Simulation summary

1. Sn4Au2Cu [R-3m]: r²SCAN mean atomic volume 22.7 Å3/atom